Simulation summary

* cubic ThN(111) deposited on β-PbF2(111): r2SCAN+rVV10 with HSE06 band edges (remark: this method failed a lab check: a barrier's change between two metals on one substrate) n-type barrier height 1.53 eV, p-type barrier height 3.89 eV
* α-Ti3SiC2(10-12) on a cubic ErNiSb(110) substrate: r2SCAN+rVV10 shortest interatomic distance across the interface 1.88 angstrom, interface dipole Δ 0.949 eV
* orthorhombic GaO2H(100) on orthorhombic InS(010): r2SCAN+rVV10 with HSE06 band edges valence-band offset (GaO2H minus InS) -3.00 eV, conduction-band offset (GaO2H minus InS) 0.637 eV
* CdS(0001)–NiSi2 interface: r2SCAN with HSE06 band edges (remark: this method failed a lab check: a barrier's change between two contacts on one III–V crystal; this method failed a lab check: a barrier's change between two nitrides or other such compounds on Si or Ge) n-type barrier height 0.291 eV, p-type barrier height 1.87 eV
* Ti3Cd/Al2O3 stack: r²SCAN (remark: a learned potential made the glass; this method failed a lab check: effective work function on HfO₂) gate electrode EWF 3.74 eV
* cubic NaF(100) on orthorhombic GeSe(100): r2SCAN+rVV10 with HSE06 band edges valence-band offset (NaF minus GeSe) -3.62 eV, conduction-band offset (NaF minus GeSe) 3.88 eV
* tetragonal CaMoO4(001) on a cubic PbTe(100) substrate: r2SCAN+rVV10 ideal work of separation 0.300 J m-2, shortest interatomic distance across the interface 2.94 angstrom, interface dipole Δ -0.107 eV
* CsCl-type NdCd(100) on a hexagonal ZnO(11-20) substrate: r2SCAN+rVV10 (remark: this method failed a lab check: work of separation) ideal work of separation 2.96 J m-2
* cubic Laves phase ZrW2(100) deposited on PbFCl-type CaHBr(001): r2SCAN+rVV10 with HSE06 band edges (remark: this method failed a lab check: a barrier's change between two metals on one substrate) n-type barrier height 0.675 eV, p-type barrier height 4.48 eV
* In0.3125Ga0.6875As/Al0.125Ga0.875As interface (substrate: GaAs(001)): HSE06 with spin–orbit coupling conduction-band offset (Al0.125Ga0.875As minus In0.3125Ga0.6875As) 0.362 eV, valence-band offset (In0.3125Ga0.6875As minus Al0.125Ga0.875As) 0.199 eV, calculated Eg(In0.3125Ga0.6875As) 0.878 eV, calculated Eg(Al0.125Ga0.875As) 1.44 eV
* rock-salt LiF(100) on a rhombohedral LiCoO2(10-14) substrate: r2SCAN+rVV10 ideal work of separation 1.58 J m-2, shortest interatomic distance across the interface 1.96 angstrom, interface dipole Δ -0.870 eV
* R3m MoS2(0001) on P3121 Se(10-10): r2SCAN+rVV10 with HSE06 band edges valence-band offset (MoS2 minus Se) -0.175 eV, conduction-band offset (MoS2 minus Se) -0.339 eV
* Im-3m W(111) on P63/mmc NiSb(0001): r2SCAN+rVV10 ideal work of separation 3.84 J m-2, shortest interatomic distance across the interface 2.35 angstrom, contact potential -0.348 eV
* α-Al(110) deposited on cubic CoAl2O4(110): r2SCAN+rVV10 with HSE06 band edges (remark: this method failed a lab check: a barrier's change between two metals on one substrate) n-type barrier height 2.65 eV, p-type barrier height 2.44 eV
* Hf3In on amorphous ZrO2: r²SCAN (remark: a learned potential made the glass) metal work function after separation from the dielectric 3.59 eV, unrelaxed work of separation 3.34 J m-2
* L21 Co2FeAl(110) on a TaN(10-11) (P-6m2) substrate, coincidence cell 4: r2SCAN+rVV10 ideal work of separation 4.57 J m-2, shortest interatomic distance across the interface 2.43 angstrom, contact potential 0.575 eV
* B2 TbMg(110) on an orthorhombic Si2N2O(110) substrate: r2SCAN+rVV10 (remark: this method failed a lab check: work of separation) ideal work of separation 2.46 J m-2
* cubic Cs2SnCl6(110) on a cubic GaAs(110) substrate: r2SCAN+rVV10 ideal work of separation 0.380 J m-2, shortest interatomic distance across the interface 2.24 angstrom, interface dipole Δ -0.0731 eV
* Ge/Si0.0625Ge0.8125Sn0.125 interface (substrate: Ge(001)): HSE06 with spin–orbit coupling conduction-band offset (Si0.0625Ge0.8125Sn0.125 minus Ge) -0.0367 eV, valence-band offset (Ge minus Si0.0625Ge0.8125Sn0.125) -0.193 eV, calculated Eg(Ge) 0.716 eV, calculated Eg(Si0.0625Ge0.8125Sn0.125) 0.486 eV
* Ba2Cu2O3 [#12]: r²SCAN modulus of rigidity 18 GPa, Young's modulus (Y) 48 GPa
* fcc Cu(100) on a monoclinic Sb2AsS2(20-1) substrate: r2SCAN+rVV10 shortest interatomic distance across the interface 2.45 angstrom, interface dipole Δ 0.320 eV
* Pm-3n Nb3Pt(100) on Cmcm YGe(001): r2SCAN+rVV10 ideal work of separation 2.95 J m-2, shortest interatomic distance across the interface 2.44 angstrom, contact potential 1.11 eV
* bcc Na(100) on a cubic RbI(100) substrate: r2SCAN+rVV10 (remark: this method failed a lab check: work of separation) ideal work of separation 0.141 J m-2
* Al0.5625Ga0.4375P/AlAs0.0625P0.9375 interface (substrate: Al0.5625Ga0.4375P(001)): HSE06 with spin–orbit coupling conduction-band offset (AlAs0.0625P0.9375 minus Al0.5625Ga0.4375P) -0.269 eV, valence-band offset (Al0.5625Ga0.4375P minus AlAs0.0625P0.9375) 0.197 eV, calculated Eg(Al0.5625Ga0.4375P) 2.24 eV, calculated Eg(AlAs0.0625P0.9375) 2.16 eV